{"formula": "Ni2Mn", "sg": "#8", "xc": "r²SCAN", "near-Fermi-level density of states (DOS, window half-width ≈ 0.2 eV) [states/eV per atom]": 0.849, "spin polarisation in the vicinity of the Fermi level [%]": -23.13, "largest single-site spin moment (m_max) [Bohr magnetons]": 3.706}
{"formula": "MoTiSnS6", "sg": "#156", "xc": "HSE06", "near-Fermi-level density of states (DOS, window half-width ≈ 0.2 eV) [states/eV per atom]": 0.141}
{"formula": "GaCu2AgTe4", "sg": "#121", "case": "-1% biaxial strain in the (001) plane", "xc": "AM05", "near-Fermi-level density of states (DOS, window half-width ≈ 0.2 eV) [states/eV per atom]": 0.630}
{"formula": "NiCo3Lu2Si4", "sg": "#21", "xc": "r²SCAN", "near-Fermi-level density of states (DOS, window half-width ≈ 0.2 eV) [states/eV per atom]": 0.561}
{"formula": "RhMgSr2O6", "sg": "#148", "xc": "r²SCAN", "remark": "doubtful: a missing or small moment may come from starting with too little spin, or none", "near-Fermi-level density of states (DOS, window half-width ≈ 0.2 eV) [states/eV per atom]": 0.744}
{"formula": "Ni2PdPtFe6", "sg": "#99", "case": "-4.5% biaxial strain in the (001) plane, other dimensions held", "xc": "r²SCAN", "near-Fermi-level density of states (DOS, window half-width ≈ 0.2 eV) [states/eV per atom]": 0.541, "spin polarisation in the vicinity of the Fermi level [%]": -51.87, "largest single-site spin moment (m_max) [Bohr magnetons]": 2.914}
{"formula": "Al5Ni2Zr", "sg": "#139", "xc": "r²SCAN", "near-Fermi-level density of states (DOS, window half-width ≈ 0.2 eV) [states/eV per atom]": 0.295}
{"formula": "SnCoMnTi", "sg": "#216", "xc": "WC", "near-Fermi-level density of states (DOS, window half-width ≈ 0.2 eV) [states/eV per atom]": 0.308, "Fermi-surface average of v_F [10⁵ m/s]": 1.500}
{"formula": "Cd2SnS2Se", "sg": "#107", "case": "+1.5% biaxial strain in the (110) plane, other dimensions held", "xc": "LDA", "near-Fermi-level density of states (DOS, window half-width ≈ 0.2 eV) [states/eV per atom]": 0.167}
{"formula": "MnHf4", "sg": "#72", "xc": "PBEsol", "near-Fermi-level density of states (DOS, window half-width ≈ 0.2 eV) [states/eV per atom]": 1.169, "spin polarisation in the vicinity of the Fermi level [%]": -7.03, "largest single-site spin moment (m_max) [Bohr magnetons]": 0.693}
{"formula": "Ga3Zn", "sg": "#123", "xc": "rMGGAC", "remark": "doubtful: the run may have ended in a false, metastable or unconverged electronic or spin state", "near-Fermi-level density of states (DOS, window half-width ≈ 0.2 eV) [states/eV per atom]": 0.352, "Fermi-surface average of v_F [10⁵ m/s]": 13.44}
{"formula": "TaNb2MoC4", "sg": "Cm", "xc": "PBEsol", "near-Fermi-level density of states (DOS, window half-width ≈ 0.2 eV) [states/eV per atom]": 0.317, "modulus of rigidity (Hill average) [GPa]": 212.1, "VRH Young's modulus [GPa]": 523.6, "Poisson's ratio (Hill)": 0.234, "v_L (polycrystal) [km s⁻¹]": 7.888, "transverse wave speed c_T in a polycrystalline solid [km s⁻¹]": 4.646}